Q: What does GGA-PBEsol give for a NbZrCN(112̄0) slab in R3m, rhombohedral (9.6 Å thick layer)?
A: The DOS near E_F (about ±0.2 eV) is 0.313 states/eV per atom.

Task: estimate the PW91 result for the (110) face of hafnium zirconium carbide HfZrC₂ in P4/mmm, tetragonal (7.0 Å thick layer).
Answer: DOS near E_F (about ±0.2 eV) 0.195 states/eV per atom

Q: What does r2SCAN meta-GGA give for a Ni₂LuB₂C(100) slab in I4/mmm, tetragonal (5.1 Å thick layer)?
A: The DOS near E_F (about ±0.2 eV) is 0.490 states/eV per atom.

Q: What does GGA-PBE give for a rhombohedral Sb(0001) slab (11.1 Å thick layer) (remark: doubtful)?
A: The DOS near E_F (about ±0.2 eV) is 0.080 states/eV per atom.